{"formula": "TiPtSi4", "sg": "F222", "case": "at 20 GPa", "xc": "LDA (VWN)", "density of states within about 0.2 eV of the Fermi energy [states/eV per atom]": 0.550}
{"formula": "IrCo₂PtSi₄", "sg": "Pm", "case": "lattice fixed to that of IrCo₂NiSi₄", "xc": "DFT-PBE", "density of states within about 0.2 eV of the Fermi energy [states/eV per atom]": 0.324}
{"formula": "SmLa", "sg": "R-3m", "case": "-0.75% uniaxial strain along [1-100]", "xc": "DFT-PBE", "density of states within about 0.2 eV of the Fermi energy [states/eV per atom]": 4.407, "DOS spin polarization near EF [%]": 64.89, "maximum local spin moment [μB]": 5.632, "E_strain [meV/atom]": 0.317, "uniaxial stress (tension positive) [GPa]": -0.284}
{"formula": "Co2Si", "sg": "P63/mmc", "case": "at 16 GPa", "xc": "DFT-PBEsol", "density of states within about 0.2 eV of the Fermi energy [states/eV per atom]": 0.772}
{"formula": "Ru₂AsS", "sg": "Pmm2", "case": "P = 10 GPa", "xc": "DFT-PBEsol", "density of states within about 0.2 eV of the Fermi energy [states/eV per atom]": 0.556, "average Fermi velocity [10⁵ m/s]": 3.688}
{"formula": "PbSn", "sg": "Pm3̄m", "xc": "PW91", "density of states within about 0.2 eV of the Fermi energy [states/eV per atom]": 0.623}
{"formula": "TaMoS4", "case": "sheet, +3% biaxial strain in its plane", "xc": "DFT-PBE", "density of states within about 0.2 eV of the Fermi energy [states/eV per atom]": 0.406, "E_strain [meV/atom]": 25.09, "average in-plane stress (tensile positive) [N/m]": 4.136}
{"formula": "AgAs₂", "sg": "Pnnm", "xc": "DFT-PBEsol", "density of states within about 0.2 eV of the Fermi energy [states/eV per atom]": 0.256}